Computed values

La2MoO5 (space group I4/m), Fe substituting for Mo, 1 in 4 | TASK (remark: doubtful) | total magnetization of the cell 2.007 μB | highest spin moment of any atom 1.994 μB